First-principles data

At the TM level, Ni12In2AlGa in I4/mmm (-2.4% biaxial strain in the (001) plane) shows a net magnetization of 0.20 μ_B/atom. At the DFT-r2SCAN level, Y₃Co₇Pt₂ in R3̄m shows a net magnetization of 0.82 μ_B/atom. At the SOGGA level, Mn3NbZn8 in P3m1 (at 10 GPa) shows a net magnetization of 0.59 μ_B/atom. At the PBEsol+SOC level, Fe in Fm-3m (+1.2% shear strain between [001] and [110]) shows a net magnetization of 0.41 μ_B/atom. Experimentally, unstrained Fe (α, bcc, Im-3m) has a saturation moment per atom of 2.216 μB. According to DFT-r2SCAN, TiVPt14 in Imm2 has a net magnetization of 0.05 μ_B/atom. At the r2SCAN+rVV10 level, ZnCoSe₂ in P4̄m2 (remark: not the ground state) shows a net magnetization of 0.75 μ_B/atom. According to DFT (LDA), lead iron tantalate in P4/mmm (remark: not the ground state) has a net magnetization of 0.28 μ_B/atom. According to LAK, Cr₆AlSi in P4/mmm (remark: doubtful) has a net magnetization of 0.62 μ_B/atom. At the DFT-PBEsol level, Cr2Al9 in P21/c shows a net magnetization of 0.09 μ_B/atom. According to DFT-r2SCAN, Pt₇Ni₂ in P3̄1m (collinear AFM, moments changing sign from one (0001) plane to the next) has a net magnetization of 0.00 μ_B/atom. At the DFT (LDA) level, UHg2 in P6/mmm shows a net magnetization of 0.99 μ_B/atom. According to r2SCAN+rVV10, Pb₃Ni₂O₅ in Cmmm has a net magnetization of 0.07 μ_B/atom. According to DFT-r2SCAN, Ti2Cu3 in I4/mmm (-1% biaxial strain in the (001) plane) has a net magnetization of 0.28 μ_B/atom. At the DFT-HSE06 level, Na₂FeBr₄ in Cmmm (++− spin pattern) shows a net magnetization of 0.19 μ_B/atom. At the r2SCAN+D3(BJ) level, Zr2TiVS8 in P-3m1 (at 4 GPa) shows a net magnetization of 0.09 μ_B/atom. At the DFT-HSE06 level, VPt2Al4 in R-3m (remark: not the ground state) shows a net magnetization of 0.00 μ_B/atom.